Calculated properties

## WNbSbP (Imm2)
HSE06 results
theoretical VBM–CBM gap: 0.0 eV

## SrO2 (Cmcm), (001) in-plane biaxial strain of +1%
HSE06 results
theoretical VBM–CBM gap: 4.4 eV

## NbCu5 (F-43m)
PBEsol results
theoretical VBM–CBM gap: 0.0 eV

## Co2ZrP2 (P-3m1), at a pressure of 4.5 GPa
HSE06 results
theoretical VBM–CBM gap: 0.0 eV

## inverse perovskite InLu3N
WC results
theoretical VBM–CBM gap: 0.0 eV

## BiCuS2 (Pnma), uniaxially strained by -1.6% along [001]
r2SCAN results
theoretical VBM–CBM gap: 0.7 eV
experiment: unstrained BiCuS2 (Pnma): band gap 1.65 eV

## AsOF (Pna21)
revPBE0 results
theoretical VBM–CBM gap: 6.3 eV

## GaSc2YN4 (Cmmm), (001) in-plane biaxial strain of -1.6%
LDA results
theoretical VBM–CBM gap: 0.3 eV

## SnCuYSe2S (Cc), under biaxial strain of +2.4% in the (100) plane, other dimensions fixed
HSE06 results
theoretical VBM–CBM gap: 2.0 eV

## Sn8RhRu3 (P422), (100) in-plane biaxial strain of -1%
rev-vdW-DF2 results
theoretical VBM–CBM gap: 0.0 eV

## AgLuSSe (R-3m), (11-20) in-plane biaxial strain of -3%
r2SCAN+D3(BJ) results
theoretical VBM–CBM gap: 1.8 eV

## LiKS (P-6m2)
TPSSh results
theoretical VBM–CBM gap: 3.6 eV

## Pt2PdFe (P4/mmm), uniaxially strained by +1.5% along [110]
LDA results
theoretical VBM–CBM gap: 0.0 eV

## PdZrSi (Pnma)
OFR2 results
theoretical VBM–CBM gap: 0.0 eV

## SnInAgS4 (I-4)
TASK results
theoretical VBM–CBM gap: 2.3 eV

## Sr4Cl3FAt4 (I-42m)
r2SCAN+D3(BJ) results
theoretical VBM–CBM gap: 3.9 eV